[DFT-r2SCAN] α-Al8Cr5, substitutional germanium impurity at the aluminum site (next to 9 Al and 3 Cr), 1 in 16 (remark: doubtful): substitution energy E_sub = 0.77 eV
[DFT-r2SCAN] Al4AgCo2 (space group R3m, no. 160), substitutional iron impurity at the cobalt site (3-fold site), 1 in 8 (remark: doubtful: it includes the strain energy of another functional's geometry): substitution energy E_sub = 0.16 eV
[DFT-HSE06] Sr2LiSiO4F (space group P21/m, no. 11), substitutional sodium impurity at the lithium site, 1 in 4: substitution energy E_sub = 0.87 eV
[DFT-r2SCAN] Ba2Au4Ga3Sb (space group P-4m2), Sn substituting for Sb, 1 in 4: substitution energy E_sub = -0.05 eV
[TM] C15 Cr2Ta, substitutional rhenium impurity at the tantalum site, 1 in 8 (remark: doubtful: it includes the strain energy of another functional's geometry): substitution energy E_sub = 0.75 eV
[PET-OMAD-S (machine-learned potential)] Y3Ca (space group P63/mmc, no. 194), substitutional hafnium impurity at the calcium site, 1 in 6: substitution energy E_sub = 0.01 eV
[rev-vdW-DF2] filled skutterudite Ru4LaAs12, substitutional iridium impurity at the ruthenium site, 1 in 8 (remark: doubtful: it includes the strain energy of another functional's geometry): substitution energy E_sub = -0.77 eV
[DFT-HSE06] Pb6S5Te (space group P2/m, no. 10), substitutional selenium impurity at the tellurium site, 1 in 4 (remark: doubtful: it includes the strain energy of another functional's geometry): substitution energy E_sub = -0.50 eV
[DFT-HSE06] Cu2PdSc4Mg (space group R-3m, no. 166), substitutional nickel impurity at the palladium site, 1 in 4 (remark: doubtful: it includes the strain energy of another functional's geometry): substitution energy E_sub = 1.13 eV
[DFT-r2SCAN] Ga5RuSc (space group P4/mmm, no. 123), substitutional hafnium impurity at the scandium site, 1 in 4: substitution energy E_sub = 0.53 eV
[PET-OMAD-S (machine-learned potential)] Sc3ZrGe2C2 (space group P3m1), Ti substituting for Sc (site 1 of 3), 1 in 12: substitution energy E_sub = -0.43 eV
[DFT-r2SCAN] chalcopyrite CdGeP2, substitutional sulfur impurity at the phosphorus site, 1 in 16: substitution energy E_sub = 0.29 eV
[r2SCAN+D3(BJ)] Ru6NbTa2Ti3 (space group Fmm2, no. 42), substitutional vanadium impurity at the titanium site (site 3 of 3), 1 in 6: substitution energy E_sub = 1.09 eV
[DFT-PBEsol] MnRhCoSi (space group F-43m), Ga substituting for Co, 1 in 8 (remark: doubtful): substitution energy E_sub = 1.70 eV
[DFT-PBEsol] Al3Ru5Ta2 (space group P-1, no. 2), substitutional silicon impurity at the aluminum site (site 1 of 2), 1 in 9: substitution energy E_sub = -0.22 eV
[r2SCAN+D3(BJ)] Ag2CaS2 (space group P-3m1, no. 164), substitutional mercury impurity at the silver site, 1 in 18: substitution energy E_sub = 1.13 eV
[PET-OMat-S (machine-learned potential)] Al6Sr5 (space group P-6m2, no. 187), substitutional hafnium impurity at the strontium site (14-fold site), 1 in 20: substitution energy E_sub = 0.76 eV
[DFT-PBEsol] Ti3B4 (space group C2/m), Au substituting for Ti (7-fold site), 1 in 15: substitution energy E_sub = 2.65 eV
[SevenNet-l3i5 (machine-learned potential)] Al3MoNbTi3 (space group P4mm, no. 99), substitutional gallium impurity at the aluminum site (next to 4 Al, 4 Nb and 4 Ti), 1 in 12 (remark: doubtful: it relaxed to a cell whose proportions differ from the given one's by over 8%): substitution energy E_sub = -0.02 eV
[DFT-HSE06] In2Zn3Ge3N8 (space group Pm, no. 6), substitutional arsenic impurity at the nitrogen site (site 2 of 8), 1 in 16 (remark: doubtful: it includes the strain energy of another functional's geometry): substitution energy E_sub = 1.42 eV
[r2SCAN+SOC] PdNiGe (space group P4/nmm), Sn substituting for Ge, 1 in 8 (remark: doubtful: it includes the strain energy of another functional's geometry): substitution energy E_sub = 0.61 eV
[DFT-HSE06] Zn3CdSeTe3 (space group R3m, no. 160), substitutional indium impurity at the cadmium site, 1 in 4 (remark: doubtful: it includes the strain energy of another functional's geometry): substitution energy E_sub = 1.24 eV
[DFT-HSE06] AlB2-type MgB2 (space group P6/mmm), Na substituting for Mg, 1 in 8: substitution energy E_sub = 1.82 eV
[DFT-HSE06] ZnCuBa2O4 (space group P4/mmm, no. 123), substitutional antimony impurity at the copper site, 1 in 4: substitution energy E_sub = 0.34 eV
[MS-PBEl] Sn4AgAu (space group C2/m, no. 12), substitutional arsenic impurity at the tin site, 1 in 16 (remark: doubtful: it includes the strain energy of another functional's geometry): substitution energy E_sub = 0.54 eV
[DFT-HSE06] AlCoNb (space group I4mm, no. 107), substitutional tungsten impurity at the niobium site, 1 in 9 (remark: doubtful): substitution energy E_sub = 0.74 eV
[PET-MAD-S 1.6 (machine-learned potential)] Hg3Cd5S4Se4 (space group R3m, no. 160), substitutional chlorine impurity at the selenium site (site 2 of 4), 1 in 12: substitution energy E_sub = -0.62 eV
[PET-OMat-S (machine-learned potential)] CuGe2As3 (space group Cc), Al substituting for Ge (site 1 of 2), 1 in 12: substitution energy E_sub = -0.74 eV
[PET-OMat-S (machine-learned potential)] fergusonite TaLuO4 (space group C2/c, no. 15), substitutional yttrium impurity at the lutetium site, 1 in 4: substitution energy E_sub = 0.13 eV
[BEEF-vdW] Ir3Si2 (space group P-3m1, no. 164), substitutional copper impurity at the iridium site (11-fold site), 1 in 18: substitution energy E_sub = 1.52 eV
[DFT-r2SCAN] Sn2Cu4Sc3 (space group P31m, no. 157), substitutional platinum impurity at the copper site (9-fold site), 1 in 12: substitution energy E_sub = -1.52 eV
[PET-OMat-S (machine-learned potential)] MgZn2O3 (space group P3m1), Li substituting for Zn (site 4 of 4), 1 in 16: substitution energy E_sub = -0.07 eV